According to r²SCAN, CuZnAuO$_{4}$ [Imma] has a formation energy from the elements of -0.7 eV per atom.